DFT results

- Mn3Sn3Te2O16 [Cm, No. 8]: r²SCAN+U electron DOS effective mass 4.0 m0, conduction band effective density of states N_c at 300 K 2e+20 cm^-3, E(next same-spin CB) − E(lowest CB) 1.13 eV, separation between the spin-up and spin-down conduction band minima 0.01 eV, hole mass 3.7 m0, valence band DOS mass 4.5 m0
- Ce3CrN6 [Cmc2_1, No. 36]: r2SCAN meta-GGA electron DOS effective mass 38 m0, conduction band effective density of states N_c at 300 K 5.9e+21 cm^-3, energy separation to the next conduction band 0.00 eV, hole mass 2.7 m0, valence band DOS mass 4.6 m0, effective density of states in the valence band at 300 K 2.5e+20 cm^-3
- cubic BaF2 [Fm-3m, No. 225]: r2SCAN meta-GGA electron DOS effective mass 0.51 m0, conduction band effective density of states N_c at 300 K 9.1e+18 cm^-3, energy separation to the next conduction band 2.43 eV, hole mass 4.9 m0, valence band DOS mass 25 m0, effective density of states in the valence band at 300 K 3.1e+21 cm^-3
- Sr2Cu3O5 [Immm]: r2SCAN meta-GGA electron DOS effective mass 4.9 m0, conduction band effective density of states N_c at 300 K 2.7e+20 cm^-3, E(next same-spin CB) − E(lowest CB) 0.11 eV, hole mass 1.6 m0, valence band DOS mass 3.2 m0, effective density of states in the valence band at 300 K 1.5e+20 cm^-3
- Rb4RhGeCl12 [P4/mmm, No. 123]: r²SCAN+rVV10 electron DOS effective mass 6.3 m0, conduction band effective density of states N_c at 300 K 4e+20 cm^-3, E(next same-spin CB) − E(lowest CB) 1.60 eV, valence band DOS mass 23 m0, effective density of states in the valence band at 300 K 2.8e+21 cm^-3, E(VB) − E(VB−1) in the spin channel of the valence-band maximum 0.00 eV
- RaEuCuFeO5 [P4mm, No. 99]: r²SCAN+U electron DOS effective mass 14 m0, conduction band effective density of states N_c at 300 K 1.4e+21 cm^-3, E(next same-spin CB) − E(lowest CB) 0.11 eV, hole mass 0.60 m0, valence band DOS mass 1.7 m0, effective density of states in the valence band at 300 K 5.5e+19 cm^-3
- Fr3KH4 [Cmmm, No. 65]: r²SCAN+rVV10 electron DOS effective mass 0.44 m0, conduction band effective density of states N_c at 300 K 7.4e+18 cm^-3, energy separation to the next conduction band 0.48 eV, hole mass 0.69 m0, valence band DOS mass 1.1 m0, effective density of states in the valence band at 300 K 2.8e+19 cm^-3
- Na3Nd2YTe6 [C2/m]: r²SCAN+rVV10 electron DOS effective mass 1.2 m0, conduction band effective density of states N_c at 300 K 3.3e+19 cm^-3, energy separation to the next conduction band 0.26 eV, hole mass 0.59 m0, valence band DOS mass 1.1 m0, effective density of states in the valence band at 300 K 3e+19 cm^-3
- AgCuCdGeSe4 [I-4, No. 82]: r²SCAN+rVV10 electron DOS effective mass 0.040 m0, conduction band effective density of states N_c at 300 K 2e+17 cm^-3, energy separation to the next conduction band 1.87 eV, hole mass 0.67 m0, valence band DOS mass 1.3 m0, effective density of states in the valence band at 300 K 3.9e+19 cm^-3
- Ba2YCr2F11 [P3_2, No. 145]: r²SCAN+U electron DOS effective mass 9.7 m0, conduction band effective density of states N_c at 300 K 7.6e+20 cm^-3, E(next same-spin CB) − E(lowest CB) 0.00 eV, separation between the spin-up and spin-down conduction band minima 1.11 eV, valence band DOS mass 19 m0, effective density of states in the valence band at 300 K 2.1e+21 cm^-3
- FeP4O11 [P2_1/c, No. 14]: r²SCAN+U electron DOS effective mass 0.63 m0, conduction band effective density of states N_c at 300 K 1.3e+19 cm^-3, E(next same-spin CB) − E(lowest CB) 0.10 eV, valence band DOS mass 14 m0, effective density of states in the valence band at 300 K 1.3e+21 cm^-3, E(VB) − E(VB−1) in the spin channel of the valence-band maximum 0.01 eV
- Tl2CrCl5 [P4/mmm, No. 123]: r²SCAN+U+rVV10 electron DOS effective mass 4.7 m0, conduction band effective density of states N_c at 300 K 2.5e+20 cm^-3, E(next same-spin CB) − E(lowest CB) 0.91 eV, hole mass 1.4 m0, valence band DOS mass 2.1 m0, effective density of states in the valence band at 300 K 7.6e+19 cm^-3
- RbK3Mn2F12 [P-4m2, No. 115]: r²SCAN+U electron DOS effective mass 6.0 m0, conduction band effective density of states N_c at 300 K 3.7e+20 cm^-3, E(next same-spin CB) − E(lowest CB) 0.06 eV, hole mass 14 m0, valence band DOS mass 13 m0, effective density of states in the valence band at 300 K 1.2e+21 cm^-3
- Na2SmTbSe4 [P2/m, No. 10]: r²SCAN+rVV10 electron DOS effective mass 1.0 m0, conduction band effective density of states N_c at 300 K 2.5e+19 cm^-3, energy separation to the next conduction band 0.02 eV, hole mass 0.86 m0, valence band DOS mass 1.6 m0, effective density of states in the valence band at 300 K 5.3e+19 cm^-3
- RbHSeO4 [P1, No. 1]: r2SCAN meta-GGA electron DOS effective mass 0.64 m0, conduction band effective density of states N_c at 300 K 1.3e+19 cm^-3, energy separation to the next conduction band 0.89 eV, valence band DOS mass 19 m0, effective density of states in the valence band at 300 K 2e+21 cm^-3, energy offset between the first and second valence bands 0.02 eV
- Sr2PdMoO6 [C2/m, No. 12]: r2SCAN meta-GGA electron DOS effective mass 1.1 m0, conduction band effective density of states N_c at 300 K 2.9e+19 cm^-3, energy separation to the next conduction band 0.96 eV, hole mass 2.8 m0, valence band DOS mass 5.9 m0, effective density of states in the valence band at 300 K 3.6e+20 cm^-3
- Rb3Tl3SnO8 [R-3m, No. 166]: r2SCAN meta-GGA electron DOS effective mass 0.34 m0, conduction band effective density of states N_c at 300 K 4.9e+18 cm^-3, energy separation to the next conduction band 2.29 eV, hole mass 2.2 m0, valence band DOS mass 2.4 m0, effective density of states in the valence band at 300 K 9.1e+19 cm^-3
- Pb2VO(AsO4)2 [P2_1/c, No. 14]: r²SCAN+U electron DOS effective mass 5.3 m0, conduction band effective density of states N_c at 300 K 3e+20 cm^-3, E(next same-spin CB) − E(lowest CB) 0.00 eV, separation between the spin-up and spin-down conduction band minima 0.77 eV, hole mass 3.3 m0, valence band DOS mass 2.4 m0
- KNaCa2Br6 [R3]: r²SCAN+rVV10 electron DOS effective mass 0.37 m0, conduction band effective density of states N_c at 300 K 5.6e+18 cm^-3, energy separation to the next conduction band 0.58 eV, hole mass 5.0 m0, valence band DOS mass 4.7 m0, effective density of states in the valence band at 300 K 2.6e+20 cm^-3
- KLiThTe3 [Cmcm, No. 63]: r²SCAN+rVV10 electron DOS effective mass 0.81 m0, conduction band effective density of states N_c at 300 K 1.8e+19 cm^-3, energy separation to the next conduction band 0.10 eV, hole mass 1.3 m0, valence band DOS mass 3.6 m0, effective density of states in the valence band at 300 K 1.7e+20 cm^-3
- LiAl2SbO6 [R3, No. 146]: r2SCAN meta-GGA electron DOS effective mass 0.47 m0, conduction band effective density of states N_c at 300 K 8e+18 cm^-3, energy separation to the next conduction band 4.93 eV, hole mass 4.1 m0, valence band DOS mass 13 m0, effective density of states in the valence band at 300 K 1.2e+21 cm^-3
- CH7N7O4 [Pc, No. 7]: r²SCAN+rVV10 electron DOS effective mass 11 m0, conduction band effective density of states N_c at 300 K 8.6e+20 cm^-3, energy separation to the next conduction band 0.00 eV, hole mass 4.5 m0, valence band DOS mass 11 m0, effective density of states in the valence band at 300 K 8.8e+20 cm^-3
- cubic double perovskite Ba2GdNbO6: r2SCAN meta-GGA electron DOS effective mass 3.0 m0, conduction band effective density of states N_c at 300 K 1.3e+20 cm^-3, E(next same-spin CB) − E(lowest CB) 0.00 eV, separation between the spin-up and spin-down conduction band minima 0.17 eV, hole mass 1.1 m0, valence band DOS mass 3.3 m0
- GdBiCuO4 [I4mm, No. 107]: r²SCAN+rVV10 electron DOS effective mass 2.3 m0, conduction band effective density of states N_c at 300 K 8.9e+19 cm^-3, E(next same-spin CB) − E(lowest CB) 3.01 eV, hole mass 0.54 m0, valence band DOS mass 2.7 m0, effective density of states in the valence band at 300 K 1.1e+20 cm^-3